Calculated properties

| compound | space group | case | theory | theoretical band gap [eV] |
|---|---|---|---|---|
| CB4Cl6O | R3m, No. 160 | under 1.5 GPa pressure | DFT-LDA | 3.84 |